First-principles data

DFT (r2SCAN) run on Mo3P on InP(110) finished: specific interface energy γi = 1.00 J/m^2
r2SCAN+rVV10 with HSE06 band edges run on P213 CoSi(110)/F-43m DyNiSb(110) interface (remark: this method failed a lab check: a barrier's change between two metals on one substrate; 4f levels left out) finished: electron injection barrier = 0.10 eV, hole injection barrier = 0.33 eV
r2SCAN+rVV10 run on ML ZrS2 contacted by Nb2CS2 finished: unrelaxed work of adhesion = 0.269 J/m^2, out-of-plane spacing between the 2D layer and the electrode = 3.352 Å, work function Φ of the contact = 5.749 eV, vacuum level change (sheet-covered minus bare surface) = -0.003 eV
r2SCAN+rVV10 run on Cmce P(010)/P21/c La2SiO5(010) finished: ideal work of separation = 0.40 J/m^2, d_min (film–substrate) = 1.80 Å, interface dipole potential = 0.72 eV
r2SCAN+rVV10 run on P6/mmm LaCu2(10-11)/P6/mmm TaB2(10-11) finished: ideal work of separation = 2.60 J/m^2, d_min (film–substrate) = 2.06 Å, Φ(LaCu2) − Φ(TaB2) = -1.27 eV
r2SCAN+rVV10 run on BaSO4(001)/Pd(111) interface (remark: this method failed a lab check: a work of adhesion's change between two substrates) finished: ideal work of separation = 0.57 J/m^2, work of adhesion Wad (at most 2γ_metal) = 0.57 J/m^2, θc = 134 °
r2SCAN with HSE06 band edges run on Nb3Os on 4H-SiC(0001) (remark: this method failed its lab check) finished: electron injection barrier = 1.12 eV, hole injection barrier = 2.02 eV
DFT (r2SCAN) run on Hf2Ni on AlN(0001) finished: specific interface energy γi = 1.31 J/m^2
r2SCAN+rVV10 with HSE06 band edges run on Fm-3m ScSe(100)/P41212 TeO2(100) interface (remark: this method failed a lab check: a barrier's change between two metals on one substrate) finished: electron injection barrier = 1.09 eV, hole injection barrier = 3.04 eV
HSE06 with r2SCAN's spin-orbit shift run on monolayer MoTeSe stacked on monolayer CdPSe3 finished: calculated Eg(CdPSe3) = 2.368 eV, calculated Eg(MoTeSe) = 1.592 eV
r2SCAN+rVV10 run on Pnma Sb2S3(101)/I4/m Ga2Te5(101) finished: ideal work of separation = 0.26 J/m^2, d_min (film–substrate) = 2.35 Å, interface dipole potential = -0.14 eV
r2SCAN+rVV10 with HSE06 band edges run on P-3m1 La2O3(0001)/P-4m2 HgCdTe2(001) [zincblende (100)] finished: valence-band edge of La2O3 above that of HgCdTe2 = -1.90 eV, conduction-band edge of La2O3 above that of HgCdTe2 = 2.94 eV
r2SCAN+rVV10 run on β-gallia-structured Al2O3(100)/Nb(110) interface (remark: this method failed a lab check: a work of adhesion's change between two substrates) finished: ideal work of separation = 0.84 J/m^2, work of adhesion Wad (at most 2γ_metal) = 0.84 J/m^2, θc = 131 °
r2SCAN with HSE06 band edges run on film of crystalline MoZr on amorphous HfO2, with 7 O/nm² at the interface (remark: a learned potential made the glass; doubtful) finished: hole injection barrier = 4.488 eV
hybrid DFT (HSE06) run on Al-for-Si substitution at the abrupt interface of SiO2 with (001)-oriented Si, impurity sheet density 1.69×10¹⁴ cm⁻² (remark: an idealized interface; this method failed its lab check) finished: E_seg (from bulk Si) = -1.17 eV
r2SCAN+rVV10 with dielectric-dependent hybrid r2SCAN band edges run on I-42d CdSnAs2(110) on F-43m CdSe(110) (remark: not checked against measurements) finished: valence-band edge of CdSnAs2 above that of CdSe = 1.03 eV, conduction-band edge of CdSnAs2 above that of CdSe = -0.54 eV